Simulation summary

crystal, symmetry, case, method, remark, local spin population from Voronoi analysis [electrons], N_s↑ − N_s↓ in the atom's PAW sphere [electrons], d-projected spin magnetization within the atom's PAW sphere [electrons]
diamond cubic Si, Fd-3m, "interstitial H next to interstitial O, charge 0, spin 1/2, about Cs symmetry, nucleus: Si with 4 Si at 2.35 to 2.36 Å, 3.51 Å from the atom with the most spin, mean of 2 alike", HSE06, this charge is never the stable one; probably depends on the cell's size, 0.021, 0.003, 0.002